DFT results

We ran HSE06 on In2Al2BaO7 (P63/m, No. 176) (under an applied pressure of 4.5 GPa) (remark: doubtful) and found that its hole effective mass (harmonic mean over directions) is 1.813 m0.
When Si2GeSn (Pmm2) (+4.5% biaxial strain in the (001) plane, other dimensions held) is calculated with PET-OMAD-S (machine-learned potential) (remark: without LO-TO splitting), the highest-frequency Γ mode without LO–TO splitting is 389 cm-1.
When PdS5 (C2/m, No. 12) is calculated with r²SCAN (remark: doubtful: it relaxed to a cell whose proportions differ from the given one's by over 8%), the theoretical energy gap is 0.5 eV.
When GaAlNb2 (Fdd2, No. 43) is calculated with r²SCAN, the ρ is 7.048 g/cm3 and the average distance from each atom to its closest neighbor is 2.536 angstrom.